Calculated properties

trigonal BaInGe (P3m1, no. 156), (11-20) facet, 11.4 Å thick film
functional: LDA
DOS within ~0.2 eV of EF: 0.528 states/eV per atom